When C on N's site next to S on N's site in BN (F-43m) (charge +1, spin 1/2, about Cs symmetry, nucleus: B with 4 N at 1.56 to 1.58 Å, 3.97 Å from the atom with the most spin) is calculated with DD-PBE0 on HSE06 geometries, the ¹¹B Fermi contact term A_iso is 3.29 MHz, the axial part b of the boron-11 hyperfine tensor (where A∥ = a + 2b) is 2.09 MHz, the nuclear quadrupole coupling constant of ¹¹B is 0.33 MHz and the local spin population from Voronoi analysis is 0.013 electrons.